Simulation summary

| crystal | functional | remark | result |
|---|---|---|---|
| amorphous arsenic-tellurium-selenium (35 at.% As, 27.3 at.% Te and 37.7 at.% Se) | DFT-HSE06 | a learned potential made the glass | computed energy gap excluding band tails 1.80 eV |
| amorphous Zr18.3Ti15O66.7 | DFT-r2SCAN | a learned potential made the glass | static dielectric constant ε0 25.2 |
| amorphous Si95K5 oxide | r2SCAN+rVV10 | a learned potential made the glass | mass per unit volume 2.210 g/cm^3; Young's modulus E 61.2 GPa; average cation CN 4.14; average bond length d_avg 1.727 angstrom; formation energy relative to the pure elements -2.96 eV/atom |
| amorphous tantalum-yttrium-tungsten-silicon (47 at.% Ta, 15 at.% Y, 6 at.% W and 32 at.% Si) | DFT-r2SCAN | a learned potential made the glass | mass per unit volume 10.60 g/cm^3; average coordination number Z 11.9; average bond length d_avg 2.963 angstrom; formation energy relative to the pure elements -0.238 eV/atom |
| amorphous Si26.7Ca7.5Y7.5O30.9N27.4 | r2SCAN with HSE06's shift | a learned potential made the glass | computed band gap energy by the Tauc method 4.63 eV; n at 633 nm 1.884 |
| amorphous C:H (9 at.% H, density 2.375 g/cm³) | r2SCAN+rVV10 | a learned potential made the glass | Young's modulus E 309 GPa; average coordination number Z 3.23; average bond length d_avg 1.462 angstrom; formation energy relative to the pure elements 0.539 eV/atom; scalar pressure 3.7 GPa |
| amorphous Ta50Al22Bi21Ti7 oxide | r2SCAN+rVV10 | a learned potential made the glass | mass per unit volume 7.058 g/cm^3; Young's modulus E 91.7 GPa; average cation CN 5.44; average bond length d_avg 2.019 angstrom; formation energy relative to the pure elements -2.80 eV/atom |
| amorphous Al21.4Y11.7Si3.5Hf2.3O61.2 | DFT-r2SCAN | a learned potential made the glass | static dielectric constant ε0 12.3 |
| amorphous germanium-arsenic-selenium-sulfur (17 at.% Ge, 19 at.% As, 59 at.% Se and 5 at.% S) | r2SCAN+rVV10 | a learned potential made the glass | mass per unit volume 4.173 g/cm^3; Young's modulus E 14.9 GPa; average coordination number Z 2.53; average bond length d_avg 2.390 angstrom; formation energy relative to the pure elements -0.130 eV/atom |
| amorphous Si21.3Ba15.4Mg2.8O60.6 | DFT-r2SCAN | a learned potential made the glass | static dielectric constant ε0 10.1 |
| amorphous indium-germanium-selenium (6 at.% In, 5 at.% Ge and 89 at.% Se) | r2SCAN+rVV10 | a learned potential made the glass | mass per unit volume 4.422 g/cm^3; Young's modulus E 14.5 GPa; average coordination number Z 2.29; average bond length d_avg 2.430 angstrom; formation energy relative to the pure elements -0.0353 eV/atom |
| amorphous Zn24.3In13.1Mg9.3O53.3 | DFT-r2SCAN | a learned potential made the glass | static dielectric constant ε0 12.2 |